compound, space group, case, functional, remark, result
m-zirconia, -, "selenium atom occupying an oxygen lattice site (Se_O), charge -1, spin 1/2, on the O site with 3 Zr at a mean 2.09 Å, about C1 symmetry, nucleus: O with 4 Zr at 2.14 to 2.22 Å, 2.16 Å from the atom with the most spin", DFT-HSE06, -, isotropic hyperfine parameter a for ¹⁷O 1.85 MHz; anisotropic ¹⁷O hyperfine coupling constant b (A∥ = a + 2b) -2.74 MHz; quadrupolar coupling constant χ of oxygen-17 -0.92 MHz; η 0.62; local spin population from Voronoi analysis 0.036 electrons; site-projected net spin of p character (PAW sphere) 0.001 electrons
α-Al2O3, R-3c, "C on Al's site next to Ga on Al's site, charge 0, spin 1/2, about C1 symmetry, nucleus: O with 1 C at 1.39 Å and 3 Al at 1.96 to 2.17 Å, 1.39 Å from the atom with the most spin", DFT-HSE06, this charge is never the stable one, isotropic hyperfine parameter a for ¹⁷O -14.2 MHz; anisotropic ¹⁷O hyperfine coupling constant b (A∥ = a + 2b) -13.7 MHz; quadrupolar coupling constant χ of oxygen-17 -9.04 MHz; η 0.23; local spin population from Voronoi analysis 0.067 electrons; s-orbital spin population in the atom's PAW sphere 0.002 electrons
HfZrO4, Pc, "Sb on Hf's site, polar orthorhombic phase, Hf and Zr in alternate (001) planes, charge 0, spin 1/2, about C1 symmetry, nucleus: O with 1 Sb at 2.04 Å, 1 Hf at 2.13 Å and 1 Zr at 2.17 Å, 2.04 Å from the atom with the most spin", PBEsol on HSE06 geometries, this charge is never the stable one, isotropic hyperfine parameter a for ¹⁷O -72.0 MHz; anisotropic ¹⁷O hyperfine coupling constant b (A∥ = a + 2b) -19.4 MHz; quadrupolar coupling constant χ of oxygen-17 -4.22 MHz; local spin population from Voronoi analysis 0.123 electrons
hexagonal La2O3, P-3m1, "Fe on La's site, charge +3, spin 2, about C1 symmetry, nucleus: O with 1 Fe at 1.71 Å and 3 La at 2.63 to 2.87 Å, 1.71 Å from the atom with the most spin", r²SCAN on HSE06 geometries, "this charge is never the stable one; a lower, rearranged state exists; in a test radical the isotropic part was over 25% off the all-electron value", isotropic hyperfine parameter a for ¹⁷O -11.4 MHz; anisotropic ¹⁷O hyperfine coupling constant b (A∥ = a + 2b) 7.29 MHz
anatase (titanium dioxide), -, "fluorine–aluminum complex (F_O–Al_Ti), charge +1, spin 1/2, about C1 symmetry, nucleus: O with 1 Al at 1.84 Å and 2 Ti at 1.90 to 1.98 Å, 2.65 Å from the atom with the most spin", r²SCAN on HSE06 geometries, "a lower, rearranged state exists; in a test radical the isotropic part was over 25% off the all-electron value", isotropic hyperfine parameter a for ¹⁷O -12.1 MHz; anisotropic ¹⁷O hyperfine coupling constant b (A∥ = a + 2b) -9.18 MHz
monoclinic hafnium oxide, "P2_1/c, #14", "hydrogen–tungsten complex (H_i–W_Hf), charge -1, spin 1, about C1 symmetry, nucleus: O with 2 Hf at 2.02 to 2.10 Å, 1 W at 2.04 Å and 1 H at 2.13 Å, 2.04 Å from the atom with the most spin", r²SCAN on HSE06 geometries, in a test radical the isotropic part was over 25% off the all-electron value, isotropic hyperfine parameter a for ¹⁷O -1.40 MHz; anisotropic ¹⁷O hyperfine coupling constant b (A∥ = a + 2b) -2.33 MHz
rock salt magnesium oxide, -, "nitrogen–lithium complex (N_O–Li_Mg), charge +3, spin 1/2, about Cs symmetry, nucleus: O with 6 Mg at 2.09 to 2.15 Å, 2.56 Å from the atom with the most spin", DFT-HSE06, -, isotropic hyperfine parameter a for ¹⁷O -1.72 MHz; anisotropic ¹⁷O hyperfine coupling constant b (A∥ = a + 2b) -4.48 MHz; quadrupolar coupling constant χ of oxygen-17 0.91 MHz; η 0.67; local spin population from Voronoi analysis 0.024 electrons; site-projected net spin of p character (PAW sphere) 0.020 electrons
C-type yttrium oxide, -, "oxygen–germanium complex (O_i–Ge_Y), charge 0, spin 1/2, on the Y site with 6 O at a mean 2.28 Å, about C1 symmetry, nucleus: O with 1 Ge at 1.75 Å and 3 Y at 2.43 to 3.03 Å, 2.19 Å from the atom with the most spin", DFT-HSE06, this charge is never the stable one, isotropic hyperfine parameter a for ¹⁷O -111 MHz; anisotropic ¹⁷O hyperfine coupling constant b (A∥ = a + 2b) -22.5 MHz; quadrupolar coupling constant χ of oxygen-17 -6.81 MHz; η 0.34; local spin population from Voronoi analysis 0.138 electrons; s-orbital spin population in the atom's PAW sphere 0.014 electrons
β-gallium oxide, "C2/m, #12", "molybdenum atom occupying a gallium lattice site (Mo_Ga), charge +2, spin 1/2, on the Ga site with 6 O at a mean 2.00 Å, about Cs symmetry, nucleus: O with 3 Ga at 1.91 to 2.11 Å and 1 Mo at 2.09 Å, 2.09 Å from the atom with the most spin, mean of 2 alike", DD-PBE0 on HSE06 geometries, -, isotropic hyperfine parameter a for ¹⁷O -0.08 MHz; anisotropic ¹⁷O hyperfine coupling constant b (A∥ = a + 2b) -3.45 MHz; quadrupolar coupling constant χ of oxygen-17 -2.20 MHz; local spin population from Voronoi analysis 0.029 electrons
zircon-type hafnium silicate, -, "vacancy–silicon complex (V_Hf–Si_Hf), charge 0, spin 1, about C1 symmetry, nucleus: O with 1 Si at 1.62 Å and 2 Hf at 2.12 to 2.34 Å, 5.22 Å from the atom with the most spin", DFT-HSE06, -, isotropic hyperfine parameter a for ¹⁷O -3.07 MHz; anisotropic ¹⁷O hyperfine coupling constant b (A∥ = a + 2b) -2.61 MHz; quadrupolar coupling constant χ of oxygen-17 3.32 MHz; η 0.73; local spin population from Voronoi analysis 0.027 electrons; s-orbital spin population in the atom's PAW sphere 0.001 electrons
Si2N2O, Cmc21, "Al on Si's site next to B on Si's site, charge +1, spin 3/2, about C1 symmetry, nucleus: O with 2 Si at 1.60 to 1.64 Å, 4.62 Å from the atom with the most spin", PBEsol on HSE06 geometries, -, isotropic hyperfine parameter a for ¹⁷O -2.69 MHz; anisotropic ¹⁷O hyperfine coupling constant b (A∥ = a + 2b) -1.99 MHz; quadrupolar coupling constant χ of oxygen-17 -4.51 MHz; local spin population from Voronoi analysis 0.034 electrons
wurtzite zinc oxide, -, "osmium atom occupying a zinc lattice site (Os_Zn), charge +3, spin 1/2, about Cs symmetry, nucleus: O with 4 Zn at 1.93 to 1.99 Å, 3.94 Å from the atom with the most spin, mean of 2 alike", DD-PBE0 on HSE06 geometries, -, isotropic hyperfine parameter a for ¹⁷O -3.04 MHz; anisotropic ¹⁷O hyperfine coupling constant b (A∥ = a + 2b) -0.89 MHz; quadrupolar coupling constant χ of oxygen-17 -0.47 MHz; local spin population from Voronoi analysis 0.004 electrons
IGZO (InGaZnO4), "P2/m, #10", "tungsten–nitrogen complex (W_In–N_O), Ga and Zn ordered in rows, charge +1, spin 1/2, on the In site with 6 O at a mean 2.19 Å and the O site with 1 Ga and 3 In at a mean 2.15 Å, about Cs symmetry, nucleus: O with 1 W at 2.02 Å, 1 Zn at 2.04 Å and 2 In at 2.22 to 2.23 Å, 2.02 Å from the atom with the most spin, mean of 2 alike", PBEsol on HSE06 geometries, sensitive to the k-mesh, isotropic hyperfine parameter a for ¹⁷O -11.9 MHz; anisotropic ¹⁷O hyperfine coupling constant b (A∥ = a + 2b) -3.18 MHz; local spin population from Voronoi analysis 0.037 electrons
bixbyite In2O3, Ia-3, "Au on In's site, charge +1, spin 1/2, on the In site with 6 O at a mean 2.18 Å, about Ci symmetry, nucleus: O with 1 Au at 2.03 Å and 3 In at 2.22 to 2.27 Å, 2.03 Å from the atom with the most spin, mean of 4 alike", DFT-HSE06, this charge is never the stable one, isotropic hyperfine parameter a for ¹⁷O -7.69 MHz; anisotropic ¹⁷O hyperfine coupling constant b (A∥ = a + 2b) -4.80 MHz; quadrupolar coupling constant χ of oxygen-17 -7.52 MHz; η 0.23; local spin population from Voronoi analysis 0.024 electrons; s-orbital spin population in the atom's PAW sphere 0.001 electrons